DFT results

Compound & Space group & Method & Remark & Result \\
\hline
intermetallic K2SrSn4 & Cmcm, no. 63 & GGA-PBE & - & calculated band-gap energy 0.39 eV \\
AgMnCl3 & Cmc21 & a study of an altermagnet's splitting in HSE06 (with r2SCAN+rVV10's k-mesh correction) & from a coarse k-mesh & HSE06-calculated average altermagnetic (AM) splitting of opposite-spin bands 0.032 eV \\